DFT results

The etch step *InBr + Br2(g) → *InBr-Br + Br (on 1 P), where Br is shared with In (Br2 splitting its Br-Br bond; once the site has reacted with 1 Br2) on pristine InP(110) surface (1.47 nm² supercell) was studied in HSE06-D3(BJ)//r2SCAN+rVV10 (remark: not checked against measurements), where its adsorption energy before reaction (negative if bound) equals -1.02 eV and its reaction energy (from the separated reactants to the product) equals -1.86 eV.

Within RPBE//r2SCAN+rVV10, the etch step (*N)2SnF2 + HF(g) → (*N)SnF3···*NH (HF adding across the Sn-N back bond; once the site has reacted with 1 HF; Sn in place of the reacting Si atom; the site also has a dative bond to *NH2) on (0001) surface of β-Si3N4 terminated by NH2 (6.0 nm⁻²) and NH (6.0 nm⁻²) (cell area 1.50 nm²) (remark: not checked against measurements) is found to have an adsorption energy before reaction (negative if bound) of -0.45 eV and a reaction energy (from the separated reactants to the product) of -0.19 eV.

Within ωB97M-V//r2SCAN+rVV10, the ligand transfer F* + SiF2Cl2 → Cl* + SiF3Cl, which hands Cl to a top Si atom (originally bonded to 3 O and 1 F) on α-cristobalite SiO2(101) slab with a surface concentration of 4.9 F atoms per nm² (1.63 nm² supercell) (remark: not checked against measurements) is found to have an adsorption energy before reaction (negative if bound) of -0.36 eV, a reaction energy (from the separated reactants to the separated products) of -0.04 eV, a reaction energy (from the separated reactants to the adsorbed products, before desorption) of -0.23 eV and a desorption energy of the gaseous product of 0.19 eV.

The reaction N-H* + Ti(NMe2)4 → N-Ti(NMe2)3* + HNMe2 (first ligand exchange) on GaN(10-10) terminated by Ga–NH2 and N–H groups (one per surface Ga and N, respectively) (cell area 0.99 nm²) was studied in RPBE//r2SCAN+rVV10 (remark: not checked against measurements), where its adsorption energy before reaction (negative if bound) equals 1.37 eV, its reaction energy (from the separated reactants to the separated products) equals 0.73 eV and its reaction energy (from the separated reactants to the adsorbed products, before desorption) equals 2.13 eV.

Within RPBE//r2SCAN+rVV10, the etch step *InF + HF(g) → *InF-F + H (on 1 O) (HF splitting its H-F bond) on fluorinated bixbyite In2O3(111), with 3.4 bridging F per nm² (at a site with one In that starts bonded to O at 2.15, O at 2.16, O at 2.20, O at 2.25, O at 2.27 and F at 2.28 Å, 1.78 nm² cell) (remark: not checked against measurements) is found to have an adsorption energy before reaction (negative if bound) of -0.53 eV and a reaction energy (from the separated reactants to the product) of -0.46 eV.

Within RPBE//r2SCAN+rVV10, the reaction O-H* + Zr(NMe2)4 → O-Zr(NMe2)3* + HNMe2 (first ligand exchange) on OH-covered a-HfO2 with 6.7 OH nm⁻² (1.19 nm² supercell) (remark: not checked against measurements; one patch of a glass that a learned potential made) is found to have an adsorption energy before reaction (negative if bound) of -0.10 eV, a reaction energy (from the separated reactants to the separated products) of -0.61 eV, a reaction energy (from the separated reactants to the separated products, at the best site found) of -0.26 eV, a reaction energy (from the separated reactants to the adsorbed products, before desorption) of -0.49 eV and a desorption energy of the gaseous product of -0.12 eV.

Within RPBE//r2SCAN+rVV10, the ligand transfer F* + GaCl3 → Cl* + GaFCl2, which hands Cl to a top Zr atom (originally bonded to 6 F) on beta-ZrF4 (-111) (1.80 nm² supercell) (remark: not checked against measurements) is found to have an adsorption energy before reaction (negative if bound) of 0.41 eV, a reaction energy (from the separated reactants to the separated products) of 0.68 eV, a reaction energy (from the separated reactants to the adsorbed products, before desorption) of 0.64 eV and a desorption energy of the gaseous product of 0.04 eV.

Within r2SCAN+rVV10, the etch step PF3(g) → F (on 1 Al) + PF2 (on 1 Al and 1 O), with the surface's Al-O parted (PF3 breaking its P-F bond) on adsorbate-free α-Al2O3(0001) (cell area 1.37 nm²) (remark: not checked against measurements) is found to have an adsorption energy before reaction (negative if bound) of -0.83 eV and a reaction energy (from the separated reactants to the product) of -2.07 eV.